When TaW₅Mo₆ in Immm is calculated with SevenNet-l3i5 (machine-learned potential), the cell volume per atom is 16.2 Å3/atom.
We ran revTPSS on Fe substituting for V in B2 VRu in Pm-3m (25% Fe) and found that its average DOS within approximately ±0.4 eV of the Fermi level is 1.166 states/eV per atom, its spin polarisation in the vicinity of the Fermi level is -20.85 %, its total magnetic moment per cell is 3.279 μ_B and its maximum local spin moment is 2.917 μ_B.
We ran EV93 on a free-standing 2D crystal of molybdenum ditelluride in P6̄m2 (4-layer) and found that its me* is 0.54 m_0.
We ran HSE03 on Ir₂Al₈Ge in C2/m and found that its average DOS within approximately ±0.4 eV of the Fermi level is 0.216 states/eV per atom.
We ran r2SCAN+SOC on Cs₂BaSn₂S₄ in C2/m and found that its me* is 0.44 m_0.
When YMoN₃ (100) in Ama2 (11.2 Å thick layer) is calculated with PET-OMat-S (machine-learned potential), the γ_surf is 1.15 J/m².
When yttrium(III) selenide (001) in Fddd (6.0 Å thick layer) is calculated with HSE06, the ionization potential (IP) is 5.54 eV.
We ran PET-OMat-S (machine-learned potential) on HfTa₂C₂ in Immm and found that its cell volume per atom is 13.8 Å3/atom.
We ran PBEsol on CuBiS₂ (112̄0) in R3̄m (6.3 Å thick layer) and found that its ionization potential (IP) is 5.01 eV.
We ran r2SCAN+rVV10 on Zr substituting for Bi in a sheet of Bi2Sb2S3Te3 (1 in 4) (remark: doubtful) and found that its work function is 4.30 eV.
When a neutral Al-on-Cu antisite (AlCu) in RuCu₃Al₈ in Pm3̄m (24-atom supercell) is calculated with HSE06, the average DOS within approximately ±0.4 eV of the Fermi level is 0.324 states/eV per atom.
We ran PBEsol on Li substituting for Zn in Nb2CuZn3 in P63/mmc (1 in 18) and found that its average DOS within approximately ±0.4 eV of the Fermi level is 0.867 states/eV per atom.
We ran MACE-MPA-0+D3(BJ) (machine-learned potential) on a neutral Co vacancy (VCo) in LiZrCoGe in F4̄3m (supercell size: 32 atoms, reference: pure elements) and found that its ΔEf is 1.71 eV.
When Ag on the Pb site (AgPb) in Cs₂PbCrCl₆ in I4/m (substituted fraction x = 1/4) is calculated with r²SCAN, the average DOS within approximately ±0.4 eV of the Fermi level is 0.176 states/eV per atom, the spin polarisation in the vicinity of the Fermi level is 100 %, the total magnetic moment per cell is 15 μ_B and the maximum local spin moment is 3.566 μ_B.
When Mo₅Al in C2/m is calculated with PBEsol, the cell volume per atom is 15.2 Å3/atom.
When Mg₈La in I4/mmm is calculated with SevenNet-0 (machine-learned potential) (remark: doubtful: it relaxed to a cell whose proportions differ from the given one's by over 8%), the cell volume per atom is 25.2 Å3/atom.
We ran r²SCAN on a neutral In vacancy (VIn) (site 2 of 2) in In₄Al₃Sb₇ in Imm2 (28-atom supercell) and found that its calculated maximum gap around the Fermi energy is 0.495 eV and its calculated gap between the highest occupied and lowest unoccupied levels is 0.000 eV.
When ZrAuGa (112̄0) in P6̄m2 (6.5 Å thick layer) is calculated with r²SCAN, the average DOS within approximately ±0.2 eV of the Fermi level is 0.726 states/eV per atom.
When Ti₂RuNi₂Al₅ in P4/mmm is calculated with r²SCAN, the heat of formation is -0.60 eV/atom.
When Ag substituting for Cu in Ca2Pt3CuGa4 in P-4m2 (1 in 4) is calculated with HSE06, the average DOS within approximately ±0.4 eV of the Fermi level is 0.375 states/eV per atom.
We ran HSE06 on Mg₂Y₃ (110) in P4/mmm (10.4 Å thick layer) and found that its average DOS within approximately ±0.2 eV of the Fermi level is 0.920 states/eV per atom.
When I on the S site (IS) in IrSF in R3m (substituted fraction x = 1/16) is calculated with rVV10, the total magnetic moment per cell is 0.991 μ_B and the maximum local spin moment is 0.135 μ_B.
We ran B3LYP on a neutral Zr-on-Hf antisite (ZrHf) (8-fold site) in ordered Hf₀.₅Ti₀.₂₅Zr₀.₂₅O₂ in I4̄ (48-atom supercell) and found that its calculated maximum gap around the Fermi energy is 5.316 eV and its calculated gap between the highest occupied and lowest unoccupied levels is 5.316 eV.
We ran vdW-DF-cx on ordered Hf₀.₇₅Zr₀.₂₅Se₁.₅Te₀.₅ in Cm and found that its average DOS within approximately ±0.4 eV of the Fermi level is 0.163 states/eV per atom.